Calculated properties

CsBe2PuF8 (R32); r²SCAN; formation energy: -3.62 eV/atom
C13H12ClN3O4 (C2/c); r²SCAN+rVV10; formation energy: -0.12 eV/atom
Mg3GaAs3 (Pnma); r²SCAN; formation energy: -0.58 eV/atom
MnPd2Pt8 (C2/m); r²SCAN; formation energy: -0.20 eV/atom
Au3In4 (C2/m); r²SCAN; formation energy: -0.29 eV/atom
Sr2Ni3CuP4 (P-4m2); r²SCAN; formation energy: -0.78 eV/atom
PaOSCl (R3m); r²SCAN+rVV10; formation energy: -2.65 eV/atom
CaLaCu2 (P63/mmc); r²SCAN; formation energy: -0.09 eV/atom